Calculated properties

DFT-r2SCAN run on Cu2Co (I4/mmm, no. 139), (001)-oriented surface, film thickness 22.0 Å finished: net moment = 0.57 μB per atom
DFT-r2SCAN run on Zn3Ni2Pd (P4/mmm, no. 123), (110)-oriented surface, film thickness 5.9 Å finished: work function = 4.59 eV
DFT-HSE06 run on Al2AuZr, thin (001)-oriented layer, thickness: approx. 13 Å, indexing: ordered cell, substitution: Ga for outermost Al finished: computed band gap = 0.00 eV
DFT-r2SCAN run on BiLu2O2 (I4/mmm, no. 139), (101)-oriented surface, film thickness 10.9 Å (remark: doubtful) finished: density of states within about 0.2 eV of the Fermi level = 0.081 states/eV per atom
r2SCAN+D3(BJ)+SOC run on Ga5InSr5 (P-6m2, no. 187), substitutional La impurity at the Sr site (La_Sr) (5-fold site), substituted fraction x = 1/15 finished: density of states within about 0.4 eV of the Fermi level = 0.470 states/eV per atom
DFT-HSE06 run on Sn2ZnIn2Mg (Ibam, no. 72) finished: computed band gap = 0.00 eV
PBEsol+SOC run on Zn3ZrSc, thin (010)-oriented layer, thickness: approx. 13 Å, indexing: ordered cell, substitution: Mg for outermost Sc finished: computed band gap = 0.00 eV
AM05 run on LaZn2GeN (Cmcm) finished: volume = 16.5 Å³ per atom
DFT-HSE06 run on In5NiCo4 (P4/mmm, no. 123), (110)-oriented surface, film thickness 4.4 Å (remark: doubtful: it includes the strain energy of another functional's geometry) finished: surface energy = 0.53 J/m²
DFT-r2SCAN run on Ta5Nb5C2N3 (P3m1), W substituting for Ta (site 1 of 5), 20% W finished: density of states within about 0.4 eV of the Fermi level = 0.393 states/eV per atom
DFT-HSE06 run on Mg2CrCo3S8 (R-3m), neutral S-on-Mg antisite, 28-atom cell, from the pure elements (remark: not the ground state; doubtful: it includes the strain energy of another functional's geometry) finished: defect formation energy = 5.32 eV
DFT-HSE06 run on InZn3Au4 (Pmma, no. 51), substitutional Pb impurity at the In site (Pb_In), substituted fraction x = 1/4 (remark: doubtful) finished: substitution energy = 0.97 eV